{"compound": "V_O + F near the interface of a-HfO2 on a-InGaZn4O7", "system": "0.2 Å from interface 1 on the amorphous HfO2 side", "method": "hybrid DFT (HSE06)", "remark": "one site in one model; the defect moves or rebonds away from this site; a lower structure may be missing; not checked against measurements", "binding energy (positive if bound) relative to a free F atom (Fermi level at the VBM of amorphous InGaZn4O7) [eV]": 0.70, "binding energy (positive if bound) relative to a free F atom (Fermi level at mid-gap of amorphous InGaZn4O7) [eV]": 1.94, "binding energy (positive if bound) relative to a free F atom (Fermi level at the CBM of amorphous InGaZn4O7) [eV]": 3.17}
{"compound": "splitting of chemisorbed AlFI3 into adsorbed AlI3 and a fluorine adatom on Al-terminated Al3Ti(110)", "method": "optB88-vdW//rev-vdW-DF2", "remark": "the same calculation in rev-vdW-DF2 missed its lab check; the path may rise further; only an estimate, as no saddle converged; further bonds break past the saddle", "activation barrier from the adsorbed reactant [eV]": 0.90}
{"compound": "clean (111) surface of copper", "system": "surface Cu atom (bonded to 9 Cu, and to O of the adsorbate; level with the adsorbate-free surface's top heavy atom; one of 2 alike) beside intact adsorbed W(CO)6, adsorption density 1.14 nm⁻²", "method": "r2SCAN on r2SCAN+rVV10 geometries", "remark": "at best metastable, as a reacted form is lower", "Bader charge of Cu (ground state) [e]": 0.10, "Bader charge of Cu (with the core hole, counting its charge) [e]": 0.60}
{"compound": "splitting of chemisorbed CH2CC into adsorbed CHCC and a hydrogen adatom on Si-terminated Mo5Si3(110)", "method": "optB88-vdW//rev-vdW-DF2", "remark": "not checked against measurements", "reaction energy (each species adsorbed separately) [eV]": 0.14}
{"compound": "germanium", "system": "substitutional Sr dopant", "method": "DFT (r2SCAN)", "Bader charge of the Sr atom (defect charge 0) [e]": 1.32, "Bader charge of the Sr atom (defect charge -1) [e]": 1.32, "Bader charge of the Sr atom (defect charge -2) [e]": 1.32}
{"compound": "HfI4 + N2H4 → Hf(NH2NH)I3 + HI (gas-phase protonolysis)", "method": "PBE0-D3(BJ)//ωB97X-D3(BJ)", "remark": "the same calculation in ωB97M-V missed its lab check on activation energies; the saddle lies below the separated products", "activation enthalpy at 298 K (from separated reactants, singlet path) [kJ/mol]": -17.7}
{"compound": "the gas-phase reaction Si(nPr)(OMe)3 + HF → SiF(OMe)3 + C3H8", "method": "PBE0-D3(BJ)", "remark": "not checked against measurements; the barrier from the reactants' complex may be much higher", "activation enthalpy at 298 K (one step, from separated reactants) [kJ/mol]": 125.6, "activation entropy at 298 K and 1 bar (one step, from separated reactants) [J/(mol K)]": -161}
{"compound": "chlorinated rutile TiO2(110), with 2.6 terminal Cl and 2.6 bridging Cl per nm²", "system": "surface Cl atom (bonded to Ti; level with the surface's top heavy atom; one of 3 alike)", "method": "r2SCAN ΔSCF on r2SCAN+rVV10 geometries", "remark": "its lab check passed, but had no case like this", "core-level Cl 2p3/2 binding energy (from the vacuum level, calibrated to one measured line) [eV]": 204.16}
{"compound": "rearranged form of bare β-Si3N4(0001)", "system": "recoil ejection of N from the surface, N atom 0.46 Å below the topmost atom, with 3 N-Si bonds to the surface, recoil along the outward surface normal, 1.50 nm² cell, 0 K", "method": "RPBE on r2SCAN geometries", "remark": "not checked against measurements", "frozen-atom removal energy (to take neutral N far away with every atom frozen) [eV]": 8.93}
{"compound": "ZnMe2 adsorbed on bare Si(100), with buckled dimers (p(2×2))", "system": "coverage 0.85 per nm², reacted: split into ZnCH3 (on Si) and CH3 (on Si), 1 Zn-C bond opened", "method": "r2SCAN+rVV10", "nonlocal dispersion term of the adsorption energy [eV]": -0.20}
{"compound": "reaction of HF with SiH2F–GeH3 (model compound for SiGe) that cleaves the Si–Ge linkage in aqueous solution", "system": "associative attack at 1 molar etchant, with 3 more water molecules included explicitly", "method": "r2SCAN-D4/SMD//B3LYP-D4", "remark": "this method missed its lab check", "Gibbs energy of the product complex relative to the separated reactants (25 °C) [kJ/mol]": -70.7}
{"compound": "orthorhombic Zr3Rh5", "space_group": "Cmcm", "system": "r2SCAN-optimized geometry with lattice parameters b < c < a", "method": "DFT-PBEsol", "mean Fermi velocity [×10⁵ m/s]": 3.72}
{"compound": "bixbyite indium(III) oxide", "space_group": "Ia-3", "system": "substitutional Co impurity at the In site, charge 0, spin 2, on the In site with 6 O at a mean 2.18 Å, about S6 symmetry, nucleus: In with 6 O at 2.17 to 2.19 Å, 5.07 Å from the atom with the most spin, mean of 6 alike", "method": "hybrid DFT (HSE06)", "remark": "the isotropic part lacks core polarization", "principal ¹¹⁵In hyperfine value (smallest in size) [MHz]": -0.67, "principal ¹¹⁵In hyperfine value (middle in size) [MHz]": -0.97, "principal ¹¹⁵In hyperfine value (largest in size) [MHz]": -1.02}
{"compound": "OH-covered amorphous HfO2 (6.7 nm⁻²) at a HCl coverage of 3.3 nm⁻²", "system": "1.20 nm² slab cell", "method": "r2SCAN+rVV10", "remark": "a rebuilt layer, which a real surface needn't reach; from a provisional projection; one patch of a glass that a learned potential made", "mean H-O ICOHP (added H bonded to 1 O) [eV]": -8.94, "mean H-O bond order ICOBI (added H bonded to 1 O)": 0.71}
{"compound": "Si0.5Ge0.5(100)-(2×1) with one F per dimer atom", "system": "etch step F(g) → F (on the site's own Ge), with the surface's Ge-F parted (the first reaction of F• near the Ge-Si back bond of (*Si)GeF3; once the site has reacted with 2 F2), Ge site, starting bonds (Å): F 1.70, F 1.74, F 1.75, Si 2.38, cell 1.22 nm²", "method": "r2SCAN+rVV10", "remark": "not checked against measurements; its electronic state is in doubt; one random arrangement of the alloy", "reaction energy (from the separated reactants to the product) [eV]": -3.66}
{"compound": "gaseous InMe2(CH2SiMe3)", "system": "name: dimethyl(trimethylsilylmethyl)indium", "method": "binary-encounter-Bethe (BEB) theory on Hartree-Fock orbitals with an ωB97M-V threshold", "remark": "not checked against measurements", "total electron-impact ionization cross section at 70 eV [Å²]": 24.7, "total electron-impact ionization cross section at 100 eV [Å²]": 23.9, "total electron-impact ionization cross section at 200 eV [Å²]": 18.9, "total electron-impact ionization cross section at 500 eV [Å²]": 11.1, "total electron-impact ionization cross section at 1000 eV [Å²]": 6.73}
{"compound": "untwisted (0°) InSe bilayer with AbbA BccB interlayer registry", "system": "under a normal load of 0.5 GPa, stacking sequence read from the bottom, uppercase = anion", "method": "r2SCAN+rVV10", "remark": "not checked against measurements", "interlayer spacing between the facing atomic planes [Å]": 3.026, "electrostatic potential step (vacuum above minus below) [mV]": -2.4, "interlayer shear mode of rigid layers [cm-1]": 14.4, "interlayer breathing mode of rigid layers [cm-1]": 26.1, "mean electrostatic potential at the upper layer's atoms minus the lower's [mV]": -3.0, "electron transfer from the lower layer to the upper [×10¹² cm⁻²]": 0.42}
{"compound": "a-Al2O3 with a surface OH coverage of 7.2 per nm²", "system": "MoCl5 adsorbed on a full inhibitor layer of butylsilane (bound by SiH3(nBu) + H* → SiC4H11* + H2; 2.7 per nm²), in-plane cell area 1.11 nm²", "method": "rev-vdW-DF2//r2SCAN+rVV10", "remark": "not checked against measurements; one patch of a glass that a learned potential made; the slab has a lower form", "molecular adsorption energy (negative if bound) [eV]": -0.88}
{"compound": "amorphous InGaZnO4 of low density (4.75 g/cm³)", "system": "O atom (neighbours Zn at 1.87 Å (which has 3 O), In at 2.09 Å (5 O), In at 2.10 Å (5 O)), defect-free, quenched sample 4, 1 eV broadening, energy scale calibrated to ZnO's measured peak", "method": "LAK with a full core hole on r2SCAN geometries", "remark": "such values missed their lab check; a learned potential made the glass", "onset of the O K-edge absorption (where the cross-section reaches 0.25 Mb) [eV]": 531.04, "centroid of the O K-edge absorption (over 528 to 548 eV) [eV]": 538.31, "peak energy of the O K-edge absorption (1st of 4 peaks) [eV]": 532.1, "peak energy of the O K-edge absorption (2nd of 4 peaks) [eV]": 534.1, "peak energy of the O K-edge absorption (3rd of 4 peaks) [eV]": 539.0, "peak energy of the O K-edge absorption (4th of 4 peaks) [eV]": 541.2}
{"compound": "the reaction HF* + O* → OH* + F* on Co(0001)", "method": "optB88-vdW//rev-vdW-DF2", "remark": "the same calculation in rev-vdW-DF2 missed its lab check; a lower minimum lies just before the saddle; the top lies below the separated reactants or products", "activation barrier from the separately adsorbed reactants [eV]": -0.16}
{"compound": "gaseous Zr(NH2)2(NMe2)2", "system": "name: diamidobis(dimethylamido)zirconium", "method": "ωB97M-V//ωB97X-D3(BJ)", "N 2p share of the orbital emptied by vertical ionization [%]": 72, "H 1s share of the orbital emptied by vertical ionization [%]": 17, "Zr 4d share of the orbital emptied by vertical ionization [%]": 7, "root-mean-square radius of the orbital emptied by vertical ionization [Å]": 1.7}
{"compound": "α-calcium fluoride", "system": "substitutional La impurity at the Ca site, lowest formation energy configuration for each q", "method": "DD-r2SCAN", "remark": "not checked against measurements", "relaxation volume (charge 0) [Å³]": 13.0}
{"compound": "Cl-loss channel forming SiF2Br⁻ in DEA to gaseous SiF2ClBr", "method": "ωB97M-V//ωB97X-D3(BJ)", "remark": "not checked against measurements", "thermochemical threshold energy at 0 K [eV]": 2.04}
{"compound": "SiOₓ glass (x = 1.5, simulated as Si44O66)", "system": "reaction Si-Si + NH3 → Si-NH2 + H-Si of one molecule with one Si-Si bond, mean of representative bonds, n = 3", "method": "r2SCAN on r2SCAN+rVV10 geometries", "remark": "barely checked against measurements; the glass is a bond-switching model; probably about 0.2 eV too low, to judge by coupled cluster on molecules; many such bonds gave no path; at some sites it includes the molecule's move from another atom, where it may react more easily", "activation barrier (from the molecule's lowest state beside the bond) [eV]": 3.08}